## VO2, sheet
DFT (LDA) results
work function Φ: 8.1 eV

## vanadium(III) oxybromide (VOBr), two-dimensional (2D) nanosheet, uniaxially strained by +4% along a shortest lattice vector
DFT (PBEsol) results
work function Φ: 5.0 eV

## ordered TiSeTe<sub>0.25</sub>S<sub>0.75</sub>, two-dimensional (2D) nanosheet
DFT (PBE) results
remark: doubtful
work function Φ: 5.3 eV

## NbMoS<sub>4</sub>, two-dimensional (2D) nanosheet
DFT (r2SCAN) results
work function Φ: 6.2 eV

## CoNbS4, sheet
DFT (LDA) results
work function Φ: 5.3 eV

## MoReS<sub>2</sub>Te<sub>2</sub>, two-dimensional (2D) nanosheet
r²SCAN+rVV10 results
remark: doubtful
work function Φ: 3.8 eV

## TaMoTe<sub>4</sub>, two-dimensional (2D) nanosheet, +1% in-plane biaxial strain
DFT (PBE) results
work function Φ: 5.0 eV

## HfPbTe2Se2, sheet, on the lattice of HfSnTe2Se2
DFT (PBE) results
remark: doubtful
work function Φ: 5.3 eV

## ordered TiSe<sub>0.25</sub>S<sub>1.75</sub>, two-dimensional (2D) nanosheet, uniaxially strained by +1.5% along a shortest lattice vector
DFT (LDA) results
work function Φ: 5.8 eV

## niobium diselenide (NbSe<sub>2</sub>), two-dimensional (2D) nanosheet
DFT (PBE) results
work function Φ: 5.5 eV

## Mg<sub>3</sub>CuCl<sub>8</sub>, two-dimensional (2D) nanosheet, +0.8% in-plane biaxial strain
DFT (PBE) results
work function Φ: 6.9 eV

## Ti<sub>2</sub>GeO<sub>2</sub>, two-dimensional (2D) nanosheet, using the V<sub>2</sub>GeO<sub>2</sub> cell parameters
DFT (PBEsol) results
work function Φ: 5.5 eV

## ordered W<sub>0.5</sub>Mo<sub>0.5</sub>Te<sub>2</sub>, two-dimensional (2D) nanosheet, +1.5% in-plane biaxial strain
DFT (PBEsol) results
work function Φ: 4.6 eV

## carbon (C), two-dimensional (2D) nanosheet
DFT (PBEsol) results
work function Φ: 4.3 eV

## ordered Zr<sub>0.5</sub>Ti<sub>0.5</sub>Se<sub>2</sub>, two-dimensional (2D) nanosheet, -1% in-plane biaxial strain
DFT (LDA) results
remark: doubtful: the k-mesh, or the interpolation on it, may be too coarse
work function Φ: 5.5 eV

## ordered NbPtS<sub>2</sub>Te<sub>1.5</sub>Se<sub>0.5</sub>, two-dimensional (2D) nanosheet
DFT (PBEsol) results
remark: doubtful
work function Φ: 4.6 eV

## Zr<sub>3</sub>VS<sub>8</sub>, two-dimensional (2D) nanosheet
DFT (PBEsol) results
work function Φ: 5.8 eV

## Nb2MoReSeS7, sheet
DFT (PBEsol) results
remark: doubtful
work function Φ: 5.4 eV

## WPt<sub>2</sub>Te<sub>6</sub>, two-dimensional (2D) nanosheet
DFT (r2SCAN) results
work function Φ: 4.1 eV

## VSe2, sheet, +1% uniaxial strain along a shortest lattice vector
DFT (r2SCAN) results
remark: not the ground state; doubtful
work function Φ: 5.0 eV

## NbSSe, two-dimensional (2D) nanosheet
DFT (r2SCAN) results
remark: doubtful
work function Φ: 6.0 eV

## ZrSnSe<sub>2</sub>Te<sub>2</sub>, two-dimensional (2D) nanosheet
DFT (PBE) results
work function Φ: 5.4 eV

## titanium diselenide (TiSe<sub>2</sub>), two-dimensional (2D) nanosheet
DFT (PBEsol) results
work function Φ: 5.3 eV

## PdTiMoSe<sub>6</sub>, two-dimensional (2D) nanosheet, -2.4% in-plane biaxial strain
DFT (PBE) results
remark: doubtful
work function Φ: 5.0 eV